According to r2SCAN + Boltzmann transport with a constant mean free path, BaMg2Pb2 (space group P4/nmm) (r2SCAN-optimized geometry) (remark: not checked against measurements) has a transverse orbital magnetoresistance Δρ/ρ at Bλ = 100 T nm (averaged over three axes) of 2.6 %, a transverse orbital magnetoresistance Δρ/ρ at Bλ = 1000 T nm (averaged over three axes) of 120 %, a longitudinal orbital MR (three-axis average, field × mean free path = 100 T nm) of 1.3 % and a longitudinal orbital MR (three-axis average, field × mean free path = 1000 T nm) of 22 %.

According to ωB97M-V//ωB97X-D3(BJ), the gas-phase dissociation SiF4(thf) → SiF4 + THF (thf: tetrahydrofuran) (remark: not checked against measurements) has a BDE(0 K) of 0.28 eV.